Mn2IrO4 [P2/m, no. 10]
functional: r2SCAN
calculated bandgap: 0.59 eV

Ir4CoAl5 [P4/mmm, no. 123], biaxially strained by +1.2% in the (001) plane
functional: MS2
magnetic moment: 0.06 μB/atom

V2Au [C2/m, no. 12], biaxially strained by -0.5% in the (100) plane
functional: r2SCAN
lattice parameter a: 9.411 angstrom
cell length b: 3.155 angstrom
c-axis length: 6.165 angstrom
D_calc: 11.37 g cm⁻³
avg. NN distance rNN: 2.547 angstrom
shortest V–X distance (X in the first shell): 2.461 angstrom

CrPd9Au2 [I4/mmm], I4/mmm order with 56% unlike pairs
functional: PBEsol
density of states N(E) averaged over approximately EF ± 0.4 eV: 1.256 states/eV per atom
DOS spin polarization near EF: 22.45 %

ZnAs2Te [R3m]
functional: HSE06+D3(BJ)
electron band mass: 0.31 m0

full-Heusler ZrRh2Sn
functional: PET-OMat-S (machine-learned potential)
mean atomic volume: 17.4 Å^3/atom

Cd2Hg4S5Se [P3m1]
functional: Stillinger-Weber (force field)
lowest q = 0 optical phonon frequency ν_opt (minus sign if imaginary): 29.11 1/cm

IrRu6 [R-3m, no. 166]
functional: r2SCAN
density of states N(E) averaged over approximately EF ± 0.2 eV: 0.993 states/eV per atom

ordered Hf0.5Zr0.5Ag4 [C2/m, no. 12]
functional: PET-OMAD-S (machine-learned potential)
mean atomic volume: 17.5 Å^3/atom

ordered Zr0.5Ti0.5Co [Fm-3m, no. 225]
functional: PBEsol
remark: without LO-TO splitting
ω_max(Γ): 245 1/cm

La2ScAlO6 [R-3, no. 148]
functional: GW (G0W0 from PBE)
calculated Eg (direct): 7.278 eV
median photon energy of the optical transitions: 11.51 eV

NaBiSn2O6 [C2/m, no. 12]
functional: MACE-MPA-0 (machine-learned potential)
polycrystalline shear modulus in the Voigt-Reuss-Hill approximation: 27.57 GPa
modulus of elasticity (Hill average): 69.41 GPa
VRH Poisson's ratio: 0.259
polycrystalline longitudinal sound velocity: 3.908 km s⁻¹
transverse elastic wave velocity in the polycrystal: 2.229 km s⁻¹
θD from the mean sound velocity: 287.3 K